{"compound": "Mo1 S1 Te1", "space_group": "R3m, No. 160", "system": "uniaxially strained by -1% along [1-100]", "method": "HSE06@PBE", "calculated band gap [eV]": 0.90}
{"compound": "ordered ZnZr0.5Ti0.5O3", "space_group": "C2/m, No. 12", "system": "under biaxial strain of -1% in the (001) plane", "method": "DFT-PBEsol", "calculated band gap [eV]": 2.32}
{"compound": "N6 Sc5 Y1", "space_group": "P-3m1, No. 164", "method": "revTPSS", "density of states within about 0.4 eV of the Fermi level [states/eV per atom]": 0.038}
{"compound": "C2 Si1 Ta1", "space_group": "P6_3mc, No. 186", "method": "DFT (LDA)", "density of states within about 0.2 eV of the Fermi level [states/eV per atom]": 0.338}
{"compound": "Pb2CGe", "space_group": "R3m", "method": "PET-MAD-S 1.6 (machine-learned potential)", "elastic constant C44 [GPa]": 22.27, "Poisson's ratio (Hill average)": 0.313, "longitudinal speed of sound in a polycrystal [km/s]": 3.209, "transverse speed of sound in a polycrystal [km/s]": 1.674, "elastic Debye temperature [K]": 190.0}
{"compound": "Al1 N4 Sc2 Y1", "space_group": "R3m, No. 160", "method": "DFT-r2SCAN", "lattice constant a [Å]": 3.189, "lattice constant c [Å]": 31.05, "density [g/cm³]": 4.770, "mean distance to the nearest neighbour [Å]": 2.226}
{"compound": "KAlMo2O8 (potassium aluminum molybdate)", "space_group": "P-3m1, No. 164", "system": "under biaxial strain of +1.2% in the (0001) plane", "method": "DFT (LDA)", "remark": "doubtful", "electron effective mass [electron masses]": 3.69}
{"compound": "Ge1 Hf1 N8 Si2 Sn2", "space_group": "Pm, No. 6", "system": "+1.6% biaxial strain parallel to (001), zero out-of-plane strain", "method": "DFT (LDA)", "electron effective mass [electron masses]": 0.31}
{"compound": "Mo1 Se2 Te2 V1", "space_group": "P3m1, No. 156", "system": "cell parameters taken from WMoSe2Te2", "method": "rev-vdW-DF2", "density of states within about 0.2 eV of the Fermi level [states/eV per atom]": 0.291, "spin polarisation near the Fermi level [%]": -30.09, "largest spin moment on one atom [μB]": 0.784}
{"compound": "Cu1 K1 O3 Sc1", "space_group": "Imm2, No. 44", "method": "DFT (LDA)", "density of states within about 0.2 eV of the Fermi level [states/eV per atom]": 0.167}
{"compound": "Pb6 S3 Se1 Te2", "space_group": "P3m1, No. 156", "method": "DFT (LDA)", "remark": "doubtful: it includes the strain energy of another functional's geometry", "formation energy [eV per atom]": -0.31}
{"compound": "CaPb2Ti3O9", "space_group": "P4mm", "method": "optB88-vdW", "calculated band gap [eV]": 1.89}
{"compound": "S1 Se1 Sn1", "space_group": "Cc, No. 9", "system": "uniaxially strained by +0.8% along [010]", "method": "DFT-r2SCAN", "electron effective mass [electron masses]": 0.33}
{"compound": "ordered W0.25Mo0.75SSe", "space_group": "Pm, No. 6", "system": "under biaxial strain of +2% in the (001) plane", "method": "HSE06@PBE", "calculated band gap [eV]": 0.96}
{"compound": "C54 titanium digermanide", "space_group": "Fddd, No. 70", "system": "[001], [010] shear strain component = +3%", "method": "DFT-PBEsol", "density of states within about 0.2 eV of the Fermi level [states/eV per atom]": 0.357, "energy relative to the unstrained cell [meV/atom]": 2.771, "shear stress [GPa]": 1.911}
{"compound": "ordered Hf0.5Ti0.5O2", "space_group": "Pc, No. 7", "system": "-1.5% biaxial strain parallel to (010), zero out-of-plane strain", "method": "DFT-PBEsol", "mean distance to the nearest neighbour [Å]": 1.900, "shortest distance from Ti to its first shell of neighbours [Å]": 1.823, "longest distance from Ti to its first shell of neighbours [Å]": 2.159}
{"compound": "NbNiSi", "space_group": "F-43m", "system": "at 6 GPa", "method": "DFT-PBEsol", "volume [Å³ per atom]": 14.4}
{"compound": "Co1 Ni2 Si6", "space_group": "Cmcm, No. 63", "method": "PET-OMat-S (machine-learned potential)", "volume [Å³ per atom]": 13.0}
{"compound": "F4 Li1 Tl1", "space_group": "R-3m, No. 166", "method": "DFT-PBE", "remark": "without LO-TO splitting", "highest zone-center phonon [cm⁻¹]": 459}
{"compound": "As1 Ru2 Si1", "space_group": "Fm-3m, No. 225", "method": "rev-vdW-DF2", "volume [Å³ per atom]": 13.7}
{"compound": "Co2 Pd1 Ru1 Si8", "space_group": "Pmmm, No. 47", "method": "MACE-MPA-0 (machine-learned potential)", "bulk modulus [GPa]": 163}
{"compound": "TeSO6", "space_group": "R-3", "system": "at 1.5 GPa", "method": "DFT-PBEsol", "remark": "without LO-TO splitting", "highest zone-center phonon [cm⁻¹]": 782}
{"compound": "KNbO3 (potassium niobate)", "space_group": "Amm2, No. 38", "system": "[100], [010] shear strain component = +2.25%", "method": "DFT-PBE", "energy relative to the unstrained cell [meV/atom]": 1.797, "shear stress [GPa]": 1.909}
{"compound": "Ag7 Li1 O4", "space_group": "C2/m, No. 12", "system": "+3% biaxial strain parallel to (100), zero out-of-plane strain", "method": "DFT-PBEsol", "remark": "doubtful", "energy relative to the unstrained cell [meV/atom]": 14.01}
{"compound": "ordered Si0.5Sn0.5", "space_group": "Cm, No. 8", "method": "DFT-PBE", "volume [Å³ per atom]": 28.2}
{"compound": "Mg1 O2 Sn1", "system": "two-dimensional crystal, +3% uniaxial strain along the shortest lattice vector, other dimensions fixed", "method": "DFT-PBE", "remark": "doubtful", "ionization energy [eV]": 3.81}
{"compound": "F6 Mn1 O4 Ti3", "space_group": "Fm-3m, No. 225", "method": "PBE+U", "formation energy [eV per atom]": -3.27}
{"compound": "ordered W0.25Mo0.75S1.5Se0.5", "space_group": "Cm, No. 8", "system": "pressurized to 2 GPa", "method": "r2SCAN+D3(BJ)", "longest distance from Se to its first shell of neighbours [Å]": 2.520, "change in volume [%]": -3.642}
{"compound": "spinel cadmium chromite", "space_group": "Fd-3m, No. 227", "system": "FM", "method": "DFT-PBE", "largest spin moment on one atom [μB]": 3.109}
{"compound": "Ag1 In1", "space_group": "Pm-3m, No. 221", "method": "MACE-MPA-0 (machine-learned potential)", "energy relative to the P4mm structure [meV/atom]": 12.28}
{"compound": "ordered Ga0.5Al0.5N", "space_group": "Pm, No. 6", "system": "under biaxial strain of +1.5% in the (100) plane", "method": "DFT-PBEsol", "energy relative to the unstrained cell [meV/atom]": 6.762, "mean in-plane stress, positive in tension [GPa]": 7.996}
{"compound": "C2 Cr1 Mo1", "space_group": "P6_3/mmc, No. 194", "system": "under biaxial strain of +0.5% in the (0001) plane", "method": "PET-OMat-S (machine-learned potential)", "volume [Å³ per atom]": 9.4}